Simulation summary

According to r2SCAN+rVV10, C15H17FN2O5 in P21, #4 has a m*_DOS (electrons) of 7.8 m_0, a conduction-band effective DOS at 300 K of 5.5e+20 per cm³, an energy separation to the next conduction band of 0.00 eV, an effective mass of a hole (m*h) of 9.3 m_0, a DOS effective mass m*_DOS (holes) of 6.7 m_0 and an effective density of states in the valence band at 300 K of 4.4e+20 per cm³. According to HSE06, Cu2Tl3Cl4F2 in I4/mmm, #139 has a maximum magnitude of the atomic-sphere moment μ(Cu) of 0.32 μ_B. According to r²SCAN, Sn2RuNiNb2 in I-42d, #122 has an energy above the convex hull of 0.0 meV/atom, a cohesive energy Ec of 5.40 eV/atom, a D_calc of 8.62 g/cm^3 and a formation energy with SOC of -0.346 eV/atom. According to r2SCAN+rVV10, C15H12N2O3 in P21, #4 has a m*_DOS (electrons) of 6.3 m_0, a conduction-band effective DOS at 300 K of 4e+20 per cm³, an energy separation to the next conduction band of 0.00 eV, an effective mass of a hole (m*h) of 18 m_0, a DOS effective mass m*_DOS (holes) of 12 m_0 and an effective density of states in the valence band at 300 K of 1.1e+21 per cm³.